{"formula": "Sr2ZnSi3 (strontium zinc silicide)", "sg": "Fmmm, no. 69", "xc": "DFT-r2SCAN", "heat of formation [eV per atom]": -0.51}
{"formula": "Li3Fe2O5 (lithium iron oxide)", "sg": "C2, no. 5", "xc": "r2SCAN+U", "heat of formation [eV per atom]": -1.87}
{"formula": "AsGeMoRh", "sg": "P2_1/m, no. 11", "xc": "DFT-r2SCAN", "heat of formation [eV per atom]": -0.31}
{"formula": "ZnNiAl4O8 (zinc nickel aluminum oxide)", "sg": "F-43m, no. 216", "xc": "r2SCAN+U", "heat of formation [eV per atom]": -2.86}